## MgF₂(110) slab, reaction Mg* + F* + Ga(NMe2)3(g) → Mg(NMe2)* + GaF(NMe2)2(g) at a top Mg atom (originally bonded to 5 F), 1.58 nm² cell
RPBE//r2SCAN+rVV10 results
remark: not checked against measurements
ligand uptake energy (negative = exothermic): 2.02 eV

## surface-fluorinated α-Al₂O₃(0001), 10.2 F nm⁻², reaction Al* + F* + H2(g) → AlH* + HF(g) at a top Al atom (originally bonded to 3 F and 3 O), in a rebuilt form of the surface, 1.37 nm² cell
r2SCAN+rVV10 results
remark: not checked against measurements; a state may be metastable; the starting site has a lower form; the surface has many rebuilt forms, and lower ones may exist
ligand uptake energy (negative = exothermic): 1.88 eV

## fluorinated (1̄11)-oriented slab of monoclinic ZrO₂ with 18.0 × 10¹⁴ fluorine atoms per cm², reaction ZrCl2* + F* + SiCl4(g) → ZrCl3* + SiFCl3(g) at a top Zr atom (originally bonded to already come out onto the surface, 6.4 Å from its site, and has 6 F), in a rebuilt form of the surface, 1.33 nm² cell
rev-vdW-DF2//r2SCAN+rVV10 results
remark: not checked against measurements; the surface has many rebuilt forms, and lower ones may exist; the surface is metastable, as it has a lower form
ligand uptake energy (negative = exothermic): -0.22 eV

## β-ZrF4(100), reaction Zr* + F* + Zn(C2H5)2(g) → Zr(C2H5)* + ZnF(C2H5)(g) at a top Zr atom (originally bonded to 6 F), 1.54 nm² cell
ωB97M-V//r2SCAN+rVV10 results
remark: not checked against measurements
ligand uptake energy (negative = exothermic): 0.83 eV